Computed values

Formula & Case & Theory & Remark & Thermochemical threshold at 0 K [eV] \\
\hline
gas-phase dissociative electron attachment e⁻ + Cr(C2Me2)(CO)4 → Cr(C2Me2)(CO)3⁻ + CO & C2Me2: 2-butyne & ωB97M-V//ωB97X-D3(BJ) & not checked against measurements; the double hybrid and the other functionals disagree & -0.09 \\
gas-phase dissociative electron attachment e⁻ + Cu(nacnac)(SMe2) → Cu(SMe2) + nacnac⁻ & nacnac: N,N'-dimethyl-2,4-pentanediiminato & r2SCAN-D4//ωB97X-D3(BJ) & not checked against measurements & 2.39 \\
gas-phase dissociative ionization e⁻ + YPhCl2 → YCl2⁺ + Ph + 2 e⁻ & - & ωB97M-V//ωB97X-D3(BJ) & not checked against measurements & 10.07 \\
gas-phase ion-pair formation e⁻ + CoCp(CO)(NMe3) → CoCp(NMe3)⁻ (as loosely held pieces) + CO⁺ + e⁻ & - & r2SCAN-D4//ωB97X-D3(BJ) & not checked against measurements; a ground state's spin is unsure & 15.93 \\
gas-phase dissociative ionization e⁻ + Pt(MeCp)Me → PtMe⁺ + MeCp + 2 e⁻ & - & CCSD(T)//ωB97X-D3(BJ) & not checked against measurements; a ground state's spin is unsure; lacks the spin-orbit correction & 11.64 \\
the gas-phase dissociative ionization e⁻ + ScCl2(NMe2) → ScCl(NMe2) + Cl⁺ + 2 e⁻ & - & B2GP-PLYP-D3(BJ)//ωB97X-D3(BJ) & not checked against measurements & 18.30 \\
gas-phase dissociative electron attachment e⁻ + SeMe(tBu) → SeMe + tBu⁻ & - & PBE0-D3(BJ)//ωB97X-D3(BJ) & not checked against measurements & 2.59 \\
gas-phase dissociative ionization e⁻ + Zr(NMe2)3 → Zr(NMe2)2 + NMe2⁺ (rearranged) + 2 e⁻ & - & PBE0-D3(BJ)//ωB97X-D3(BJ) & not checked against measurements; a ground state's spin is unsure & 9.68 \\
gas-phase DEA of Pt(CO)$_3$(NH$_3$) to CO + Pt(CO)$_2$(NH$_3$)⁻, the anion being a loosely bound complex of its pieces & - & CCSD(T)//ωB97X-D3(BJ) & not checked against measurements & -0.09 \\
electron-induced cleavage of a free Cr(CO)$_4$(OH$_2$) molecule into neutral Cr(CO)$_3$(OH$_2$), the CO⁺ fragment ion and 2 outgoing electrons & - & B2GP-PLYP-D3(BJ)//ωB97X-D3(BJ) & not checked against measurements & 15.79 \\
gas-phase dissociative ionization e⁻ + CrO2(OEt)2 → CrO(OEt)2 + O⁺ + 2 e⁻ & - & PBE0-D3(BJ)//ωB97X-D3(BJ) & not checked against measurements; the double hybrid and the other functionals disagree & 18.02 \\
gas-phase dissociative ionization e⁻ + GeMe3Et → GeMe2Et⁺ + CH3 + 2 e⁻ & - & CCSD(T)//ωB97X-D3(BJ) & not checked against measurements & 9.72 \\
fragmentation of an isolated Co(CO)$_2$(NO)(OH$_2$) molecule into Co(CO)$_2$(NO)⁻ and H$_2$O upon electron attachment & - & CCSD(T)//ωB97X-D3(BJ) & not checked against measurements; some of this molecule's thresholds have a large triples correction & -1.22 \\
gas-phase dissociative ionization e⁻ + YCl2(NHtBu) → YCl2⁺ + NHtBu + 2 e⁻ & - & PBE0-D3(BJ)//ωB97X-D3(BJ) & not checked against measurements & 10.56 \\
the gas-phase dissociative electron attachment e⁻ + SiMe2Ph → SiMe2⁻ + Ph & - & CCSD(T)//ωB97X-D3(BJ) & not checked against measurements & 2.75 \\
the gas-phase dissociative ionization e⁻ + CoCp(CO)(NCMe) → CoCp(CO) + MeCN⁺ + 2 e⁻ & NCMe: acetonitrile & PBE0-D3(BJ)//ωB97X-D3(BJ) & not checked against measurements; the double hybrid and the other functionals disagree; a ground state's spin is unsure & 12.23 \\